Relaxed structures from a DFT study of interstitial Ta in Ga3AlAs4 (P-43m)

They can include metastable forms and reference structures, such as a clean host or a free molecule. Learned potentials proposed many of the starting structures, and made any amorphous part.

A periodic cell (Al6As24Ga18Ta, charge +3, atomic moments summing to 1.3 μB), relaxed in r2SCAN:
49
Lattice="-5.6712 -5.6712 5.6712 -5.6712 5.6712 5.6712 -5.6712 0 -11.3425" pbc="T T T"
As -7.097 -1.405 -9.902
As -7.097 1.435 -7.091
Ga -8.605 -2.643 -5.816
Al -5.679 0.074 -5.653
Ga -8.55 2.848 -5.706
As -9.945 1.44 -4.255
As -9.903 -4.254 -4.239
As -7.113 -1.349 -4.235
Ga -11.376 -2.806 -2.838
Ga -5.519 -2.647 -2.753
Ga -2.801 0.046 -2.826
Ga -8.545 0.071 -2.815
Ga -11.372 2.837 -2.846
As -9.877 -1.454 -1.474
As -12.794 1.409 -1.388
As -7.094 1.436 -1.414
As -4.182 -1.323 -1.325
As -10.032 4.181 -1.306
Al -11.273 -0.109 -0.085
Ga -8.507 -2.808 0.018
Al -5.696 0.045 0.036
Ga -8.479 2.846 0.024
As -9.912 -4.233 1.431
As -12.763 -1.426 1.423
As -7.101 -1.401 1.414
As -9.951 1.407 1.42
As -4.264 1.453 1.424
As -7.102 4.277 1.432
Ta -12.836 1.463 1.495
Ga -5.709 -2.848 2.82
Ga -2.835 0.044 2.809
Ga -5.695 2.84 2.833
Ga -11.306 -2.823 2.879
Ga -8.518 -0.035 2.872
Ga -14.303 -0.218 2.971
As -4.349 -1.319 4.178
As -12.754 1.418 4.233
As -7.121 1.439 4.238
As -7.069 -4.231 4.292
As -9.913 -1.424 4.28
As -4.288 4.245 4.25
Ga -8.501 -2.829 5.692
Al -11.319 -0.03 5.681
Al -5.722 0.045 5.687
Ga -8.49 2.82 5.701
Al -5.672 5.641 5.668
As -7.099 -1.394 7.097
As -9.94 1.432 7.095
Ga -8.57 -0.036 8.507

A periodic cell (Al6As24Ga18Ta, charge +1, atomic moments summing to 1.3 μB), relaxed in r2SCAN:
49
Lattice="-5.6712 -5.6712 5.6712 -5.6712 5.6712 5.6712 -5.6712 0 -11.3425" pbc="T T T"
As -7.099 1.425 -7.116
Ga -8.572 -2.702 -5.755
Al -5.665 0.052 -5.701
Ga -8.531 2.84 -5.7
As -9.955 -4.333 -4.257
As -7.095 -1.286 -4.28
As -9.949 1.422 -4.271
Ga -11.356 -2.859 -2.879
Ga -2.832 0.007 -2.865
Ga -11.382 2.81 -2.854
Ga -5.615 -2.701 -2.799
Ga -8.538 0.038 -2.842
As -9.871 -1.496 -1.501
As -4.216 -1.392 -1.388
As -12.768 1.349 -1.437
As -7.102 1.417 -1.429
As -10.002 4.164 -1.353
Al -11.246 -0.11 -0.135
Ga -8.489 -2.856 -0.015
Al -5.694 0.002 -0.007
Ga -8.506 2.803 0.02
As -9.923 -4.245 1.401
As -12.757 -1.398 1.389
As -7.087 -1.439 1.397
As -9.934 1.341 1.388
Ta -12.799 1.45 1.43
As -4.266 1.407 1.4
As -7.104 4.232 1.416
Ga -5.693 -2.878 2.803
Ga -11.342 -2.831 2.832
Ga -8.523 -0.063 2.839
Ga -2.834 0.007 2.806
Ga -5.7 2.795 2.817
Ga -14.304 -0.141 2.963
As -7.081 -4.28 4.245
As -4.31 -1.388 4.192
As -7.118 1.39 4.233
As -4.286 4.211 4.222
As -9.92 -1.46 4.258
As -12.76 1.352 4.266
Al -5.682 5.61 5.641
Ga -8.502 -2.875 5.656
Al -11.331 -0.063 5.665
Al -5.7 0.002 5.669
Ga -8.51 2.785 5.676
As -7.096 -1.44 7.063
As -9.939 1.383 7.078
As -7.112 4.228 7.077
Ga -8.542 -0.063 8.49

A periodic cell (Al6As24Ga18Ta, charge -1), relaxed in r2SCAN:
49
Lattice="-5.6712 -5.6712 5.6712 -5.6712 5.6712 5.6712 -5.6712 0 -11.3425" pbc="T T T"
Ga -8.484 0.008 -8.515
As -7.094 1.428 -7.088
Ga -8.589 -2.781 -5.738
Al -11.349 -0.001 -5.652
Al -5.669 0.024 -5.677
Ga -8.511 2.844 -5.664
As -7.077 -1.327 -4.261
As -9.938 1.428 -4.258
As -10.023 -4.279 -4.245
Ga -2.83 0.009 -2.868
Ga -11.367 -2.834 -2.849
Ga -5.604 -2.775 -2.751
Ga -14.187 -0.011 -2.821
Ga -8.502 0.018 -2.848
Ga -11.343 2.837 -2.842
As -9.887 -1.461 -1.48
As -12.706 1.367 -1.453
As -4.208 -1.398 -1.387
As -7.081 1.423 -1.415
As -9.934 4.229 -1.39
As -7.083 -4.26 -1.307
Al -11.26 -0.057 -0.095
Ga -8.518 -2.831 0.009
Al -5.686 -0.001 0
Ga -8.482 2.831 0.008
As -9.898 1.354 1.338
As -9.928 -4.245 1.418
As -12.705 -1.418 1.366
As -7.094 -1.409 1.42
As -4.252 1.411 1.41
As -7.069 4.248 1.428
Ta -12.796 1.481 1.463
Ga -11.346 -2.828 2.835
Ga -5.691 -2.847 2.809
Ga -8.527 -0.004 2.835
Ga -5.674 2.815 2.842
Ga -14.242 -0.044 2.92
As -7.089 -4.264 4.236
As -4.284 -1.395 4.218
As -4.259 4.239 4.248
As -9.925 -1.426 4.257
As -7.092 1.4 4.26
Al -5.673 5.657 5.647
Ga -8.5 -2.845 5.656
Al -11.322 -0.016 5.68
Ga -8.488 2.81 5.695
As -7.108 -1.415 7.079
As -9.92 1.408 7.099
As -7.086 4.254 7.078

A periodic cell (Al6As24Ga18Ta, charge +5), relaxed in r2SCAN with forces of up to 0.13 eV/Å left:
49
Lattice="-5.6712 -5.6712 5.6712 -5.6712 5.6712 5.6712 -5.6712 0 -11.3425" pbc="T T T"
As -7.07 1.362 -7.115
Ga -8.507 -2.633 -5.673
Ga -8.503 2.658 -5.675
Al -5.663 0.014 -5.643
As -9.935 -4.253 -4.236
As -7.046 -1.405 -4.223
As -9.938 1.364 -4.23
Ga -11.201 2.998 -2.988
Ga -8.46 0.008 -2.832
Ga -2.861 -0.025 -2.829
Ga -11.472 -2.683 -2.693
Ga -5.488 2.687 -2.681
As -7.032 -4.222 -1.393
As -9.84 -1.441 -1.428
As -4.266 -1.412 -1.423
As -12.742 1.429 -1.437
As -7.092 1.416 -1.41
As -9.935 4.232 -1.36
Ga -8.458 -2.845 0.036
Ta -14.172 0.014 -0.008
Al -11.133 0.008 0.005
Al -5.67 -0.018 -0.004
Al -0.206 0.007 -0.01
Ga -8.475 2.815 0.014
As -9.894 -4.259 1.393
As -12.745 -1.426 1.423
As -7.073 -1.412 1.419
As -1.498 -1.441 1.427
As -4.244 1.413 1.401
As -7.109 4.284 1.407
As -9.879 1.441 1.458
Ga -5.845 2.685 2.674
Ga -5.697 -2.834 2.822
Ga -8.475 -0.024 2.827
Ga -2.878 0.008 2.829
Ga -11.311 2.836 2.84
Ga -14.152 0.003 3.038
As -7.127 -4.229 4.206
As -4.293 -1.403 4.22
As -4.271 4.241 4.25
As -9.898 -1.387 4.264
As -7.112 1.416 4.276
Al -5.676 0.015 5.641
Ga -8.55 2.829 5.63
Ga -8.529 -2.858 5.651
Al -11.34 -0.027 5.669
As -7.074 -1.439 7.03
As -9.973 1.448 7.059
Ga -8.527 0.002 8.302

A periodic cell (Al6As24Ga18Ta, charge +2, atomic moments summing to 1.9 μB), relaxed in r2SCAN:
49
Lattice="-5.6712 -5.6712 5.6712 -5.6712 5.6712 5.6712 -5.6712 0 -11.3425" pbc="T T T"
As -7.09 -1.402 -9.905
As -7.106 1.434 -7.075
Ga -8.647 -2.705 -5.798
Al -5.68 0.05 -5.658
Ga -8.545 2.857 -5.687
As -9.962 -4.251 -4.25
As -7.096 -1.38 -4.249
As -9.938 1.436 -4.247
Ga -11.383 -2.822 -2.83
Ga -8.523 0.036 -2.833
Ga -2.808 0.044 -2.841
Ga -11.364 2.839 -2.839
Ga -5.537 -2.701 -2.705
As -9.878 -1.463 -1.476
As -7.075 -4.244 -1.382
As -12.783 1.406 -1.407
As -7.097 1.432 -1.42
As -4.182 -1.325 -1.336
As -9.999 4.2 -1.336
Al -11.251 -0.084 -0.1
Ga -8.517 -2.819 0.025
Al -5.695 0.042 0.029
Ga -8.485 2.842 0.018
As -9.93 -4.235 1.432
As -12.754 -1.402 1.412
As -7.107 -1.396 1.416
As -9.932 1.407 1.421
As -4.264 1.449 1.426
As -7.097 4.268 1.43
Ta -12.803 1.467 1.464
Ga -5.707 -2.836 2.817
Ga -2.832 0.041 2.815
Ga -5.694 2.838 2.841
Ga -11.324 -2.814 2.869
Ga -8.522 -0.023 2.874
Ga -14.301 -0.117 2.965
As -4.338 -1.325 4.187
As -7.083 -4.228 4.273
As -9.922 -1.42 4.28
As -7.117 1.436 4.253
As -4.285 4.25 4.252
Ga -8.507 -2.826 5.687
Al -11.319 -0.018 5.689
Al -5.713 0.041 5.694
Ga -8.492 2.83 5.706
Al -5.684 5.655 5.654
As -7.101 -1.397 7.1
As -9.936 1.434 7.1
Ga -8.56 -0.023 8.512

A periodic cell (Al6As24Ga18Ta, charge +4, atomic moments summing to 0.7 μB), relaxed in r2SCAN:
49
Lattice="-5.6712 -5.6712 5.6712 -5.6712 5.6712 5.6712 -5.6712 0 -11.3425" pbc="T T T"
As -7.081 -1.391 -9.898
As -7.096 1.423 -7.079
Ga -8.633 -2.659 -5.877
Ga -8.558 2.841 -5.716
Al -5.678 0.055 -5.648
As -9.889 -4.225 -4.26
As -9.935 1.429 -4.259
As -12.768 -1.396 -4.244
As -7.111 -1.419 -4.229
Ga -11.358 2.834 -2.86
Ga -11.39 -2.802 -2.818
Ga -2.788 0.049 -2.833
Ga -8.544 0.051 -2.821
Ga -5.475 -2.658 -2.7
As -9.881 -1.453 -1.465
As -7.06 -4.221 -1.436
As -12.806 1.416 -1.393
As -7.097 1.424 -1.426
As -4.158 -1.294 -1.301
As -10.029 4.173 -1.312
Al -11.295 -0.107 -0.085
Ga -8.524 -2.803 0.036
Al -5.706 0.05 0.042
Ga -8.475 2.833 0.014
As -9.918 -4.245 1.437
As -12.756 -1.44 1.415
As -7.119 -1.389 1.417
As -9.978 1.419 1.438
As -4.264 1.455 1.423
As -7.106 4.271 1.425
Ta -12.865 1.479 1.514
Ga -5.715 -2.843 2.813
Ga -2.827 0.055 2.802
Ga -5.692 2.842 2.828
Ga -11.299 -2.831 2.889
Ga -8.527 -0.031 2.888
Ga -14.277 -0.234 2.973
As -4.364 -1.294 4.154
As -7.118 1.446 4.233
As -4.285 4.244 4.248
As -7.073 -4.22 4.29
As -9.918 -1.427 4.284
Al -5.673 5.647 5.647
Ga -8.502 -2.828 5.694
Al -11.307 -0.028 5.69
Al -5.728 0.05 5.688
Ga -8.476 2.824 5.703
As -9.935 1.446 7.095
Ga -8.581 -0.041 8.497

A periodic cell (Al12As48Ga36Ta, charge +3, atomic moments summing to 1.3 μB), relaxed in r2SCAN:
97
Lattice="5.6712 11.3425 5.6712 5.6712 5.6712 -11.3425 -5.6712 11.3425 -5.6712" pbc="T T T"
As 1.441 18.403 -15.564
Ga 2.666 16.778 -14.005
As 4.236 12.752 -12.762
As 4.217 18.406 -12.782
As 4.244 24.103 -12.749
As 1.285 15.456 -12.634
Al 5.64 11.363 -11.308
Ga 2.856 14.122 -11.278
Al -0.038 17.032 -11.29
Ga 2.801 19.881 -11.328
Al 5.634 22.705 -11.31
As 4.248 9.903 -9.932
As 1.396 12.72 -9.901
As 7.076 12.759 -9.913
As -1.443 15.574 -9.912
As 4.245 15.598 -9.917
As 1.419 18.429 -9.918
As 7.065 18.419 -9.915
As 4.251 21.253 -9.915
As 7.091 24.095 -9.912
Ga 5.66 8.532 -8.473
Ga 2.856 11.336 -8.503
Ga 0.029 14.204 -8.508
Ga 5.667 14.185 -8.49
Ga 2.848 17.03 -8.502
Ga 8.49 16.992 -8.496
Ga 5.662 19.84 -8.491
Ga 2.809 22.657 -8.503
Ga 8.49 22.659 -8.495
Ga 5.602 25.454 -8.531
Ga 8.452 11.369 -8.449
As 4.256 7.063 -7.095
As 1.467 9.839 -7.139
As 7.058 9.939 -7.061
As -1.41 12.734 -7.081
As 4.245 12.756 -7.078
As 1.422 15.61 -7.094
As 7.076 15.59 -7.075
As 4.25 18.43 -7.075
As 9.912 18.416 -7.069
As 1.405 21.253 -7.079
As 7.076 21.257 -7.077
As 4.222 24.066 -7.077
Al 0.102 11.243 -5.769
Ga -2.901 14.333 -5.831
Ga 2.864 8.476 -5.65
Ga 2.842 14.211 -5.696
Ga 8.49 14.177 -5.663
Al 0.022 17.025 -5.694
Al 5.656 16.999 -5.672
Ga 2.821 19.84 -5.672
Ga 8.481 19.83 -5.666
Al 5.654 22.664 -5.67
Al 5.654 11.362 -5.638
As 1.399 7.087 -4.261
As 1.411 12.737 -4.261
As 7.077 18.402 -4.256
As -1.435 9.937 -4.24
As 4.247 9.921 -4.246
Ta -1.5 12.778 -4.166
As 7.088 12.759 -4.239
As -1.436 15.637 -4.236
As 4.248 15.586 -4.241
As 9.916 15.594 -4.244
As 1.404 18.426 -4.245
As 4.243 21.255 -4.249
Ga 2.842 5.695 -2.851
Ga 2.855 17.038 -2.852
Ga 5.648 19.81 -2.863
Ga 0.023 8.494 -2.799
Ga 5.669 8.506 -2.824
Ga 2.844 11.296 -2.79
Ga 5.669 14.17 -2.829
Ga 0.163 14.335 -2.767
Ga 8.487 16.996 -2.828
Ga -0.029 19.833 -2.847
Ga 2.796 22.637 -2.847
As 1.321 4.312 -1.486
As 4.245 7.081 -1.41
As 1.421 9.902 -1.393
As 4.252 12.751 -1.414
As 7.075 15.588 -1.409
As 4.255 18.431 -1.398
As 1.39 21.247 -1.425
As 1.488 15.66 -1.323
Ga 2.844 8.491 0.027
Al 0.012 11.306 0.007
Al 5.664 11.322 0.002
Ga 2.858 14.128 0.042
Ga 8.487 14.163 -0.006
Al 5.662 16.994 0.005
Ga 2.793 19.837 -0.028
Al -0.012 22.646 -0.012
As 4.244 9.926 1.424
As 7.081 12.745 1.42
As 4.245 15.589 1.426
Ga 5.627 14.127 2.813

A periodic cell (Al12As48Ga36Ta, charge +1, atomic moments summing to 1.3 μB), relaxed in r2SCAN:
97
Lattice="5.6712 11.3425 5.6712 5.6712 5.6712 -11.3425 -5.6712 11.3425 -5.6712" pbc="T T T"
As 1.407 18.395 -15.568
Ga 2.71 16.895 -14.03
As 1.347 15.498 -12.68
As 4.227 18.403 -12.734
As 4.247 24.126 -12.745
Al 0.005 11.344 -11.339
Al 5.665 11.366 -11.332
Ga 2.857 14.139 -11.3
Al -0.009 17.02 -11.31
Ga 2.828 19.875 -11.34
Al 5.656 22.711 -11.329
As 4.271 9.919 -9.941
As 1.41 12.747 -9.9
As 7.071 12.785 -9.919
As -1.427 15.588 -9.917
As 4.254 15.601 -9.921
As 1.422 18.441 -9.925
As 7.076 18.424 -9.925
As 4.259 21.276 -9.921
Ga 2.835 5.669 -8.5
Ga 5.682 8.52 -8.494
Ga 2.865 11.339 -8.521
Ga 8.464 11.395 -8.466
Ga 0.005 14.191 -8.487
Ga 5.659 14.191 -8.492
Ga 2.845 17.028 -8.512
Ga 8.503 17.014 -8.504
Ga 5.674 19.852 -8.503
Ga 2.825 22.679 -8.504
Ga 8.506 22.676 -8.504
Ga 5.636 25.482 -8.523
As 1.491 9.834 -7.158
As 4.275 7.071 -7.09
As 7.079 9.942 -7.078
As -1.382 12.707 -7.079
As 4.244 12.764 -7.08
As 1.421 15.615 -7.092
As 7.089 15.598 -7.089
As 4.257 18.436 -7.087
As 9.929 18.42 -7.075
As 1.413 21.268 -7.086
As 7.088 21.27 -7.083
As 4.242 24.085 -7.081
Al 0.124 11.232 -5.788
Al 0.002 5.669 -5.669
Ga -2.843 8.529 -5.68
Ga 2.871 8.475 -5.658
Al 5.661 11.357 -5.663
Ga 2.823 14.194 -5.677
Ga 8.497 14.19 -5.656
Ga -2.883 14.345 -5.737
Al 5.666 17.004 -5.683
Al 0.028 17.058 -5.703
Ga 8.506 19.845 -5.672
Ga 2.845 19.862 -5.676
As 1.406 7.098 -4.254
As 4.252 9.933 -4.257
As -1.403 9.971 -4.267
As 1.41 12.715 -4.291
As 7.084 12.759 -4.25
As 4.253 15.597 -4.252
As -1.425 15.756 -4.257
As 7.091 18.407 -4.271
As 1.426 18.451 -4.261
As 4.264 21.27 -4.257
Ta -1.442 12.817 -4.229
As 9.923 15.6 -4.247
Ga 2.849 5.697 -2.851
Ga 2.854 17.043 -2.854
Ga 5.664 19.814 -2.869
Ga 0.01 8.529 -2.823
Ga 5.673 8.522 -2.843
Ga 2.829 11.322 -2.825
Ga 5.671 14.177 -2.834
Ga 0.057 14.346 -2.787
Ga -0.007 19.848 -2.843
Ga 2.83 22.658 -2.834
As 1.367 4.295 -1.473
As -1.416 7.092 -1.427
As 4.258 7.109 -1.43
As 1.424 9.921 -1.401
As 4.251 12.754 -1.423
As 1.467 15.645 -1.37
As 7.084 15.6 -1.414
As 4.259 18.439 -1.404
As 1.405 21.264 -1.422
Ga 2.846 8.506 0.012
Al 0.003 11.324 0
Al 5.671 11.339 -0.003
Ga 2.849 14.149 0.019
Ga 8.5 14.175 -0.004
Al 0.003 22.664 0.002
As 4.254 9.933 1.42
As 7.096 12.748 1.417
As 4.256 15.595 1.416
As 1.43 18.435 1.418
Ga 5.651 14.142 2.816

A periodic cell (Al12As48Ga36Ta, charge -1), relaxed in r2SCAN:
97
Lattice="5.6712 11.3425 5.6712 5.6712 5.6712 -11.3425 -5.6712 11.3425 -5.6712" pbc="T T T"
As 1.331 18.447 -15.577
Ga 2.763 16.955 -14.104
As 1.401 15.546 -12.736
As 4.23 18.453 -12.669
As 4.248 24.122 -12.747
Ga 2.85 8.506 -11.344
Al 0.012 11.347 -11.336
Ga 2.868 14.155 -11.335
Al 0.015 17.022 -11.338
Al 5.659 17.022 -11.349
Ga 2.814 19.875 -11.324
Al 5.656 22.692 -11.341
As 4.27 9.936 -9.941
As 1.426 12.769 -9.926
As 7.083 12.776 -9.92
As -1.393 15.593 -9.931
As 4.26 15.602 -9.924
As 1.409 18.445 -9.912
As 7.082 18.423 -9.923
As 4.248 21.285 -9.912
Ga 2.847 5.674 -8.5
Ga 5.662 8.527 -8.488
Ga -2.819 11.338 -8.493
Ga 2.856 11.345 -8.533
Ga 8.492 11.363 -8.487
Ga 0.015 14.176 -8.489
Ga 5.665 14.181 -8.507
Ga 2.836 17.018 -8.514
Ga 5.675 19.856 -8.509
Ga 2.835 22.696 -8.493
Ga 5.662 25.499 -8.529
As 1.483 9.865 -7.153
As 4.267 7.083 -7.076
As 7.075 9.946 -7.075
As -1.339 12.691 -7.106
As 4.252 12.766 -7.094
As 1.416 15.617 -7.085
As 7.092 15.59 -7.096
As 4.258 18.433 -7.094
As 1.415 21.269 -7.092
As 7.093 21.27 -7.085
As 4.258 24.105 -7.077
Al 0.097 11.255 -5.765
Ga 2.838 2.843 -5.667
Al 0.007 5.679 -5.672
Ga -2.82 8.526 -5.68
Ga 2.849 8.488 -5.665
Al -5.661 11.348 -5.661
Al 5.656 11.352 -5.668
Ga 2.816 14.172 -5.684
Ga 8.502 14.186 -5.656
Ga -2.906 14.252 -5.736
Al -0.004 17.019 -5.664
Al 5.677 17.004 -5.69
Ga 2.844 19.859 -5.676
As -1.339 9.915 -4.329
As 4.248 9.933 -4.254
As 1.43 12.694 -4.328
As 4.259 15.592 -4.275
As 9.926 15.601 -4.256
As 1.422 18.444 -4.265
As 7.098 18.409 -4.277
As 4.263 21.269 -4.261
As 1.421 7.089 -4.247
Ta -1.462 12.811 -4.209
As 7.081 12.758 -4.25
As -1.433 15.693 -4.24
Ga 2.87 5.684 -2.857
Ga 2.857 17.027 -2.864
Ga 5.682 19.828 -2.864
Ga -2.83 5.668 -2.837
Ga 0.011 8.527 -2.841
Ga 5.657 8.516 -2.837
Ga 2.813 11.341 -2.844
Ga 5.667 14.181 -2.837
Ga 0.056 14.257 -2.761
Ga 0.006 19.854 -2.832
As 1.401 4.279 -1.471
As -1.395 7.081 -1.429
As 4.26 7.1 -1.413
As 1.413 9.935 -1.407
As 4.256 12.751 -1.423
As 1.461 15.627 -1.393
As 7.087 15.601 -1.417
As 4.26 18.429 -1.426
As 1.417 21.276 -1.413
Al 0.017 5.677 0.003
Ga 2.835 8.511 0.002
Al 5.674 11.339 -0.006
Ga 2.848 14.155 0.012
As 4.258 9.929 1.417
As 7.098 12.745 1.408
As 4.262 15.595 1.41
As 1.429 18.424 1.401
Ga 2.835 11.345 2.835
Ga 5.666 14.151 2.817
As 4.258 12.748 4.254

A periodic cell (Al12As48Ga36Ta, atomic moments summing to 0.6 μB), relaxed in r2SCAN:
97
Lattice="5.6712 11.3425 5.6712 5.6712 5.6712 -11.3425 -5.6712 11.3425 -5.6712" pbc="T T T"
As 1.329 18.471 -15.631
Ga 2.756 16.968 -14.076
As 4.239 24.111 -12.755
As 1.386 15.549 -12.735
As 4.26 18.445 -12.634
Ga 2.843 8.504 -11.345
Al 0.004 11.346 -11.335
Ga 2.855 14.165 -11.324
Al 0.007 17.022 -11.332
Al 5.679 17.003 -11.316
Ga 2.813 19.881 -11.317
Al 5.651 22.697 -11.338
As 4.27 9.938 -9.949
As 1.406 12.773 -9.917
As 7.069 12.773 -9.919
As -1.397 15.589 -9.922
As 4.25 15.602 -9.911
As 1.409 18.442 -9.913
As 7.085 18.428 -9.909
As 4.247 21.287 -9.91
Ga 2.839 5.667 -8.502
Ga 5.665 8.537 -8.495
Ga -2.827 11.335 -8.471
Ga 2.868 11.361 -8.549
Ga 8.464 11.364 -8.482
Ga -0.002 14.177 -8.461
Ga 5.653 14.18 -8.498
Ga 2.831 17.024 -8.503
Ga 8.503 17.009 -8.503
Ga 5.668 19.857 -8.501
Ga 2.83 22.696 -8.492
Ga 5.654 25.496 -8.532
As 1.503 9.853 -7.197
As 4.27 7.08 -7.09
As 7.067 9.944 -7.065
As 4.244 12.764 -7.08
As 1.413 15.614 -7.078
As 7.082 15.588 -7.093
As 4.252 18.437 -7.084
As 1.413 21.273 -7.087
As 7.089 21.272 -7.081
As 4.254 24.105 -7.078
As -1.386 12.719 -7.021
Al 0.144 11.2 -5.773
Ga 2.837 2.84 -5.664
Ga -2.825 8.523 -5.676
Ga 2.856 8.489 -5.674
Al 5.65 11.354 -5.655
Ga 2.806 14.173 -5.671
Ga 8.493 14.18 -5.662
Ga -2.953 14.312 -5.695
Al 0.002 17.034 -5.678
Al 5.667 17 -5.687
Al 11.332 17.005 -5.678
Ga 2.836 19.863 -5.669
As 1.417 7.093 -4.262
As -1.329 9.923 -4.326
As 1.402 12.689 -4.301
As 4.25 15.589 -4.267
As 9.918 15.595 -4.258
As -1.453 15.699 -4.266
As 1.413 18.446 -4.259
As 7.095 18.404 -4.278
As 4.256 21.277 -4.251
As 4.245 9.926 -4.248
Ta -1.446 12.762 -4.199
As 7.078 12.76 -4.246
Ga 2.868 5.698 -2.87
Ga 2.853 17.034 -2.864
Ga 5.67 19.815 -2.875
Ga 0.017 8.523 -2.834
Ga 5.663 8.517 -2.832
Ga 2.811 11.324 -2.829
Ga 5.663 14.18 -2.832
Ga -0.004 19.851 -2.829
Ga 0.021 14.275 -2.741
As 1.389 4.301 -1.496
As -1.413 7.093 -1.429
As 4.253 7.105 -1.415
As 1.412 9.924 -1.395
As 4.248 12.749 -1.421
As 1.453 15.638 -1.398
As 7.085 15.596 -1.412
As 4.257 18.431 -1.421
As 1.409 21.265 -1.408
Al 0.007 5.686 -0.011
Ga 2.835 8.507 0.014
Al 5.672 11.341 0.003
Ga 2.834 14.153 0.006
Al 5.67 17.013 -0.002
As 4.256 9.928 1.421
As 7.103 12.746 1.421
As 4.247 15.592 1.406
As 1.426 18.428 1.405
Ga 5.656 14.153 2.811
Ga 2.834 17.009 2.834
As 4.25 12.751 4.25

A periodic cell (Al12As48Ga36Ta, charge +2, atomic moments summing to 1.9 μB), relaxed in r2SCAN:
97
Lattice="5.6712 11.3425 5.6712 5.6712 5.6712 -11.3425 -5.6712 11.3425 -5.6712" pbc="T T T"
As 1.394 18.43 -15.591
Ga 2.715 16.874 -14.052
As 4.251 24.101 -12.757
As 1.343 15.508 -12.682
As 4.245 18.434 -12.735
Al 5.652 11.369 -11.33
Ga 2.857 14.146 -11.299
Al -0.017 17.024 -11.309
Ga 2.81 19.88 -11.321
Al 5.652 22.71 -11.316
As 4.262 9.914 -9.946
As 1.406 12.741 -9.913
As 7.084 12.757 -9.919
As -1.429 15.58 -9.923
As 4.261 15.599 -9.922
As 1.418 18.43 -9.918
As 7.081 18.428 -9.921
As 4.26 21.268 -9.917
Ga 5.659 8.532 -8.479
Ga 2.869 11.347 -8.53
Ga 8.478 11.351 -8.474
Ga 0.023 14.199 -8.504
Ga 5.675 14.181 -8.494
Ga 2.854 17.028 -8.508
Ga 8.502 17.006 -8.506
Ga 5.672 19.846 -8.498
Ga 2.824 22.672 -8.503
Ga 8.502 22.671 -8.504
Ga 5.631 25.486 -8.527
As 1.493 9.847 -7.164
As 4.263 7.067 -7.093
As 7.072 9.936 -7.071
As -1.401 12.735 -7.083
As 4.251 12.757 -7.084
As 1.426 15.611 -7.096
As 7.091 15.592 -7.088
As 4.258 18.434 -7.079
As 9.92 18.423 -7.082
As 1.411 21.264 -7.084
As 7.085 21.266 -7.085
As 4.241 24.085 -7.086
Al 0.116 11.223 -5.786
Ga -2.96 14.293 -5.805
Ga 2.87 8.483 -5.659
Al 5.662 11.357 -5.652
Ga 2.837 14.199 -5.693
Ga 8.499 14.175 -5.669
Al 0.016 17.013 -5.689
Al 5.667 16.997 -5.683
Ga 2.83 19.849 -5.675
Ga 8.494 19.838 -5.675
Al 5.666 22.678 -5.676
As 1.407 7.099 -4.266
As -1.4 9.927 -4.276
As 1.409 12.737 -4.272
As 4.256 15.587 -4.252
As 9.921 15.597 -4.256
As 1.412 18.425 -4.259
As 7.084 18.407 -4.269
As 4.252 21.268 -4.256
As 4.251 9.929 -4.249
Ta -1.449 12.784 -4.223
As 7.091 12.758 -4.248
As -1.426 15.613 -4.249
Ga 2.856 5.703 -2.867
Ga 2.87 17.045 -2.861
Ga -0.017 19.832 -2.853
Ga 5.661 19.821 -2.872
Ga 0.024 8.509 -2.81
Ga 5.672 8.511 -2.83
Ga 2.836 11.315 -2.807
Ga 5.676 14.174 -2.835
Ga 8.498 17.004 -2.837
Ga 2.808 22.651 -2.84
Ga 0.131 14.296 -2.711
As 1.344 4.323 -1.501
As -1.428 7.094 -1.427
As 4.255 7.085 -1.414
As 1.427 9.911 -1.395
As 4.258 12.754 -1.422
As 7.082 15.598 -1.415
As 4.267 18.441 -1.409
As 1.392 21.253 -1.43
As 1.498 15.669 -1.345
Ga 2.849 8.493 0.019
Al 0.02 11.323 0.007
Al 5.671 11.332 -0.002
Ga 2.863 14.143 0.028
Ga 8.496 14.171 -0.011
Al 5.672 17.008 -0.001
Ga 2.807 19.848 -0.03
As 4.253 9.928 1.418
As 7.091 12.752 1.415
As 4.255 15.597 1.416
As 1.428 18.435 1.426
Ga 5.64 14.142 2.808
Al 5.661 11.318 5.653

A periodic cell (Al6As24Ga18Ta, charge +3, net moment 2 μB), relaxed in HSE06:
49
Lattice="-5.6712 -5.6712 5.6712 -5.6712 5.6712 5.6712 -5.6712 0 -11.3425" pbc="T T T"
As -7.094 -1.396 -9.901
As -7.092 1.439 -7.085
Ga -8.619 -2.633 -5.832
Ga -8.544 2.852 -5.698
Al -11.334 5.647 -5.669
Al -5.691 0.068 -5.642
As -9.882 -4.25 -4.238
As -7.114 -1.379 -4.236
As -9.942 1.442 -4.25
Ga -11.372 -2.811 -2.843
Ga -2.795 0.049 -2.833
Ga -8.531 0.067 -2.821
Ga -11.381 2.831 -2.843
Ga -5.503 -2.635 -2.739
As -9.858 -1.469 -1.486
As -12.796 1.406 -1.369
As -7.096 1.445 -1.415
As -4.164 -1.308 -1.309
As -10.05 4.17 -1.293
Al -11.258 -0.121 -0.099
Ga -8.497 -2.818 0.017
Al -5.702 0.048 0.035
Ga -8.487 2.839 0.032
As -9.915 -4.234 1.427
As -12.765 -1.401 1.423
As -7.105 -1.396 1.415
As -9.975 1.405 1.423
As -4.265 1.447 1.42
As -7.099 4.272 1.426
Ta -12.834 1.462 1.49
Ga -5.718 -2.855 2.813
Ga -2.833 0.05 2.814
Ga -5.688 2.84 2.832
Ga -11.312 -2.818 2.869
Ga -8.53 -0.035 2.871
Ga -14.316 -0.222 2.984
As -4.371 -1.308 4.164
As -12.752 1.418 4.21
As -7.119 1.434 4.231
As -7.068 -4.238 4.299
As -9.926 -1.423 4.282
As -4.282 4.249 4.256
Ga -8.505 -2.829 5.691
Al -11.327 -0.022 5.679
Al -5.724 0.054 5.691
Ga -8.48 2.817 5.706
As -7.095 -1.395 7.094
As -9.938 1.428 7.093
Ga -8.563 -0.036 8.508
